Calculated properties

## Ca2OTe (P4/nmm)
HSE06 results
computed band gap: 2.8 eV

## O4Rb4Ru (C2/m)
MACE-MPA-0 (machine-learned potential) results
cell volume per atom: 22 Å^3/atom

## GaIrRhZn (F-43m)
r2SCAN-L results
mean density of states in a window of roughly ±0.2 eV centred on EF: 0.259 states/eV per atom
mean magnitude of the group velocity on the Fermi surface: 8.705 10⁵ m/s

## Hg4S5Zn (I-4m2), uniaxial [100] strain of +1%
PET-OMAD-S (machine-learned potential) results
softest optical mode frequency at q = 0 (negative if unstable): 15.27 cm-1